compound, symmetry, system, theory, remark, surface energy σ [J m⁻²]
LaNi2B2C, I4/mmm, "(100) surface, 5.7 Å film", r2SCAN+rVV10, doubtful: it includes the strain energy of another functional's geometry, 2.08
Nb₂W₃(010) surface, "Fmmm, #69", 4.5 Å thick layer, PET-MAD-S 1.6 (machine-learned potential), -, 2.94